DFT results

formula	case	theory	remark	result
wet-chemical oxidation by aqueous H2O2 of the Si-Si bond of Si(OH)2-Si on a Si(100)-like edge of a 10-atom Si cage cluster passivated with H	multistep oxidation in 1 M etchant with 3 extra explicit solvent waters	r2SCAN-D4/SMD//B3LYP-D4	this method missed its lab check	Gibbs energy change ΔG for forming the prereaction complex from the separated reactants at 25 °C 14.5 kJ mol⁻¹; free energy of the adduct intermediate relative to the isolated reactants at 25 °C 53.5 kJ mol⁻¹; Gibbs energy at 25 °C of the 2nd TS (forming bond Si–O, breaking bonds Si–Si and O–O, 2 hydrogen transfers) minus that of the separated reactants 43.7 kJ mol⁻¹; Gibbs free energy of the product complex relative to the separated reactants at 25 °C -496.9 kJ mol⁻¹
amorphous SiO2 with 4.1 OH per nm²	reaction BuCCH → C6H10(HO)* (in which the surface's Si-O bond parts, with what it took from the surface in brackets; BuCCH = 1-hexyne), 1.45 nm² cell, gas at 10 Pa	transition-state theory on rev-vdW-DF2//r2SCAN+rVV10	this method missed its lab check on sticking probabilities; one patch of a glass that a learned potential made; the slab has a lower form; with estimated vibrations	log10(k/s⁻¹) from the adsorbed state at 250 °C -9.3
cleavage of Pt(PF3)2* into Pt(PF3)* and PF3* on PtSi(011) terminated by Si (axis convention b < a < c)	-	harmonic transition-state theory on RPBE//rev-vdW-DF2	-	200 °C forward rate constant, log10(k/s⁻¹) 3.2; 300 °C forward rate constant, log10(k/s⁻¹) 4.9; 400 °C forward rate constant, log10(k/s⁻¹) 6.1; lg(k_rev/s⁻¹) at 300 °C, site-normalised, unit coverages 10.5
I-loss channel forming CBrI⁻ in DEA to gaseous CBrI2	-	CCSD(T)//ωB97X-D3(BJ)	not checked against measurements	0 K thermochemical threshold energy -0.33 eV